DFT results

triclinic C11H10Cu2I2N2S in P-1 / r2SCAN+rVV10 / nitrogen 2p occupation number per atom: 3.3 / band center ε_2p − E_VBM of occupied N states: -5.60 eV / hydrogen 1s occupation number per atom: 0.6 / band center ε_1s − E_VBM of occupied H states: -6.98 eV / copper 3d occupation number per atom: 9.8 / band center ε_3d − E_VBM of occupied Cu states: -1.36 eV